Simulation summary

compound, symmetry, case, theory, remark, quadrupole coupling eQVzz/h of ⁵³Cr [MHz]
α-aluminium oxide, R3̄c, "Cr_{Al}, charge +2, spin 1/2, about C1 symmetry, nucleus: Cr with 6 O at 1.68 to 1.98 Å, part of the defect and with the most spin", DD-PBE0 on HSE06 geometries, not checked against measurements, -31.2
diamond (carbon), -, "Cr_{C}, charge 0, spin 1, about Td symmetry, nucleus: Cr with 12 C at 1.78 to 2.57 Å, part of the defect and with the most spin", HSE06, not checked against measurements, 0.00